crystal & symmetry & case & method & remark & result \\
\hline
SnC (tin monocarbide) & P3m1 & biaxial ε_∥ = +1.6%, (0001) plane & DFT-r2SCAN & - & volume 16.5 Å³ per atom \\
zirconium aluminum carbide (Zr6AlC) & R-3 & - & DFT (LDA) & - & energy of formation -0.30 eV per atom \\
Y-Sc-Cu compound YScCu2 & P4/mmm & - & DFT-PBEsol & - & elastic Debye temperature 312.8 K \\
PtSiS & Pca2_1 & - & DFT-r2SCAN & - & volume 16.3 Å³ per atom \\
In2Ga2AsSb3 & Pmm2 & - & DFT-HSE06 & - & calculated band gap 0.20 eV \\
Cu3AsSe3S & R3m & at 2 GPa & DFT (LDA) & - & volume 19.2 Å³ per atom \\
SnHfSSe3 & P3m1 & - & PET-OMat-S+D3(BJ) (machine-learned potential) & - & volume 24.2 Å³ per atom \\
HfZn2Si & P4/mmm & - & DFT-HSE06 & - & elastic Debye temperature 372.5 K \\
Ga3AlN2As2 & R3m & - & DFT-PBEsol & - & density of states within about 0.2 eV of the Fermi level 0.144 states/eV per atom \\
magnesium cadmium oxide (Mg2CdO3) & P-3m1 & at 6 GPa & PET-OMat-S (machine-learned potential) & - & volume 10.5 Å³ per atom \\
CdHg4S3Te2 & Cm & - & r2SCAN+D3(BJ)-ATM+SOC & doubtful: it includes the strain energy of another functional's geometry & energy of formation -0.31 eV per atom \\
Zn2LaAs2 & P-3m1 & - & DFT-HSE06 & - & energy of formation -0.81 eV per atom \\